At the r2SCAN level, Cs2NaLiZn2O4 (Cm) shows a lowest optical phonon at the zone centre (negative if imaginary) of 35.03 cm⁻¹, a mean electronic relative permittivity of 3.563 and a long-wavelength refractive index (mean over directions) of 1.888.

According to PBEsol, ZnAs2 (I4122) has a lowest optical phonon at the zone centre (negative if imaginary) of 67.04 cm⁻¹, a mean lattice thermal conductivity at 300 K of 4.115 W/(m K), a lattice thermal conductivity across the c axis at 300 K of 3.252 W/(m K), a lattice thermal conductivity along the c axis at 300 K of 5.841 W/(m K) and a mean lattice thermal conductivity at 300 K with a single isotope of each element of 4.145 W/(m K).

At the r2SCAN level, MoNiO₃ (R3̄) (biaxial ε_∥ = +2%, (0001) plane) shows a lowest optical phonon at the zone centre (negative if imaginary) of -270.7 cm⁻¹.

According to r2SCAN+D3(BJ), VSn2S3Se3 (R3) (+1.2% biaxial strain in the (0001) plane) has a lowest optical phonon at the zone centre (negative if imaginary) of 58.74 cm⁻¹.

At the MACE-MPA-0 (machine-learned potential) level, K2RbNbO4 (I-4) shows a lowest optical phonon at the zone centre (negative if imaginary) of 65.92 cm⁻¹.

According to PBEsol, Au₂YGe₂ (I4/mmm) (at 9 GPa) has a lowest optical phonon at the zone centre (negative if imaginary) of 42.97 cm⁻¹.

At the MACE-MPA-0+D3(BJ) (machine-learned potential) level, BeZnI3Br (P1) shows a lowest optical phonon at the zone centre (negative if imaginary) of 46.20 cm⁻¹.

At the r2SCAN level, ReO3-type WO₃ (biaxial ε_∥ = +1.2%, (111) plane) shows a lowest optical phonon at the zone centre (negative if imaginary) of -323.6 cm⁻¹.

According to MACE-MPA-0 (machine-learned potential), Y2CuZnP2O2 (P-4m2) has a lowest optical phonon at the zone centre (negative if imaginary) of 59.94 cm⁻¹.

According to vdW-DF2, La₃ZnO (Pm3̄m) has a lowest optical phonon at the zone centre (negative if imaginary) of 83.23 cm⁻¹.

At the HSE06+D3(BJ) level, Sn₂ZrS₄Se₂ (P3m1) (+3% [112̄0] uniaxial strain, lateral dimensions fixed) shows a lowest optical phonon at the zone centre (negative if imaginary) of 25.50 cm⁻¹.

At the LDA level, Cd₂HgSTe₂ (C2) shows a lowest optical phonon at the zone centre (negative if imaginary) of 30.99 cm⁻¹.

At the PET-OMAD-S (machine-learned potential) level, BeCsP (P6₃/mmc) shows a lowest optical phonon at the zone centre (negative if imaginary) of 48.00 cm⁻¹, a mean lattice thermal conductivity at 300 K of 17.32 W/(m K), a lattice thermal conductivity across the c axis at 300 K of 22.92 W/(m K), a lattice thermal conductivity along the c axis at 300 K of 6.125 W/(m K) and a mean lattice thermal conductivity at 300 K with a single isotope of each element of 17.32 W/(m K).

According to HSE06, HgCu₂Cl₂Br₂ (C2) has a lowest optical phonon at the zone centre (negative if imaginary) of 33.94 cm⁻¹.

According to PBEsol, ordered Cd₀.₅Mg₀.₅S₀.₂₅Te₀.₇₅ (P3m1) has a lowest optical phonon at the zone centre (negative if imaginary) of 23.60 cm⁻¹.

According to r2SCAN, InZnAu₂Mg (P3m1) has a lowest optical phonon at the zone centre (negative if imaginary) of 58.70 cm⁻¹.

According to r2SCAN+rVV10, Sn₂ZrS₂Se₄ (P3m1) has a lowest optical phonon at the zone centre (negative if imaginary) of 19.59 cm⁻¹.

According to SevenNet-0 (machine-learned potential), Zr2Ti3Ir (R-3m) has a lowest optical phonon at the zone centre (negative if imaginary) of 32.96 cm⁻¹.

According to r2SCAN, MnCo2Ge (Fm-3m) (-0.8% uniaxial strain along [111]) has a lowest optical phonon at the zone centre (negative if imaginary) of 221.6 cm⁻¹.

According to MACE-MPA-0+D3(BJ) (machine-learned potential), LuYTa2O8 (P2) has a lowest optical phonon at the zone centre (negative if imaginary) of 94.43 cm⁻¹.

At the PET-OMat-S (machine-learned potential) level, Ru6AlSi (P4/mmm) shows a lowest optical phonon at the zone centre (negative if imaginary) of -54.31 cm⁻¹.

At the MACE-MPA-0 (machine-learned potential) level, AuBa₂P (Fm3̄m) shows a lowest optical phonon at the zone centre (negative if imaginary) of 59.55 cm⁻¹.

At the PBEsol level, In₄NPAs₂ (P3m1) (biaxial ε_∥ = +3%, (101̄0) plane) shows a lowest optical phonon at the zone centre (negative if imaginary) of 34.08 cm⁻¹.

According to PBEsol, CdCN₂ (R3̄m) has a lowest optical phonon at the zone centre (negative if imaginary) of 192.9 cm⁻¹, a mean lattice thermal conductivity at 300 K of 6.487 W/(m K), a lattice thermal conductivity across the c axis at 300 K of 5.645 W/(m K), a lattice thermal conductivity along the c axis at 300 K of 8.169 W/(m K) and a mean lattice thermal conductivity at 300 K with a single isotope of each element of 6.537 W/(m K).